First-principles data

r2SCAN+U gives NiAu2GaO6 [C2/c] (at 300 K) a lattice thermal conductivity within one 100 nm grain (a) of 7.2 W/(m K), a lattice thermal conductivity within one 100 nm grain (b) of 8.7 W/(m K) and a lattice thermal conductivity within one 100 nm grain (c) of 4.4 W/(m K).

DFT (r2SCAN) gives AlSnSbO6 [P-31c] (temp. 300 K) a lattice thermal conductivity within one 100 nm grain (a) of 12 W/(m K), a lattice thermal conductivity within one 100 nm grain (b) of 12 W/(m K) and a lattice thermal conductivity within one 100 nm grain (c) of 14 W/(m K).